Computed values

Compound & Symmetry & Case & Theory & Result \\
\hline
monoclinic niobium(IV) telluride & - & - & vdW-DF3-opt2 & net magnetic moment μ 0.00 μB per atom \\
Cd$_3$ClF$_5$ & P2/m & - & r²SCAN+rVV10 & mass per unit volume 5.93 g/cc; energy above the convex hull of competing phases 54 meV per atom; cohesive energy of the solid 3.37 eV atom⁻¹ \\
Y$_3$Pd(PO$_4$)$_4$ & P1 & - & r2SCAN & atomic volume 11.5 Å3/atom \\
Cu$_2$ZnSiTeSe$_3$ & Cm & - & HSE06+D3 & formation energy -0.42 eV atom⁻¹ \\
Y$_{12}$Co$_6$Si & Im-3 & - & r2SCAN & shear modulus μ 34 GPa; Young's modulus E 85 GPa \\
HfMoC$_2$ & R3m & neutral C-site vacancy ($\mathrm{V_{C}}$), C-rich & r2SCAN & formation energy E$_f$ 2.14 eV \\
Ba3BiO & Pm-3m & - & r2SCAN & atomic volume 32.3 Å3/atom \\
MnNb$_3$Se$_8$ & P6$_3$/mmc & - & r²SCAN+rVV10 & net magnetic moment μ 0.00 μB per atom \\
(10-10)-oriented ThAl$_2$ surface & P6$_3$/mmc & - & r²SCAN+rVV10 & specific surface energy 1.53 J/m2 \\
cubic zinc monosulfide & - & - & the study of doping limits (r²SCAN+rVV10, against HSE06's band edges) & p-type doping limit above the VBM -0.41 eV; depth of the n-type pinning level below the bottom of the conduction band 0.19 eV \\
(1 0 0)-oriented Sr$_4$FeO$_6$ surface & C2/c & - & r2SCAN & specific surface energy 0.86 J/m2 \\
Pr6Zn5 & Immm & - & r2SCAN & bulk modulus 46 GPa \\
mercuric molybdate (HgMoO$_4$) & C2/c & - & HSE06 & theoretical smallest valence-to-conduction band separation at the same k-point 3.84 eV; theoretical band-gap energy (incl. SOC) 3.53 eV \\
Sc$_5$TaN$_6$ & C2/m & - & r2SCAN & net magnetic moment μ 0.00 μB per atom \\
(1 0 0)-oriented Y$_4$Ge$_3$ surface & I-43d & - & r2SCAN & specific surface energy 1.27 J/m2 \\
perovskite MnVO$_3$ & - & - & r²SCAN+U & formation energy -2.29 eV atom⁻¹ \\